We ran PET-OMat-S (machine-learned potential) on SrAuAs (space group P63/mmc) ((10-10) in-plane biaxial strain of -3%) (remark: without LO-TO splitting) and found that its highest Γ-point phonon frequency is 163 cm^-1.

When an atomically thin sheet of cobalt chloride (biaxially strained in plane by +3.6%) is calculated with PET-OMat-S (machine-learned potential) (remark: without LO-TO splitting), the highest Γ-point phonon frequency is 229 cm^-1.

When titanium carbide (space group Fm-3m) (cell parameters taken from VC) is calculated with PET-MAD-S 1.6 (machine-learned potential) (remark: without LO-TO splitting), the highest Γ-point phonon frequency is 616 cm^-1.

When kotulskite (PdTe) (space group P63/mmc) is calculated with r2SCAN meta-GGA (remark: without LO-TO splitting), the highest Γ-point phonon frequency is 166 cm^-1.